formula	symmetry	system	functional	remark	binding energy to the step (from its best terrace site to its best step site, positive if it gathers at steps) [eV]	change in the step energy per length (on moving the O from the terrace to the step) [meV/Å]	log10 of the ratio of its best step site's occupancy to its best terrace site's (dilute Boltzmann estimate at 25 °C)	log10 of the ratio of its best step site's occupancy to its best terrace site's (dilute Boltzmann estimate at 200 °C)	log10 of the ratio of its best step site's occupancy to its best terrace site's (dilute Boltzmann estimate at 400 °C)
nickel monoaluminide (NiAl)	Pm-3m	O adatom on the (110) surface, unreconstructed vicinal (5 4 -1) surface, steps along [1-11], terrace width 10.5 Å, one O atom per 9.9 Å of step length	r2SCAN+rVV10 on rescaled PBEsol geometries	this method missed its lab check	0.29	-29	4.9	3.1	2.2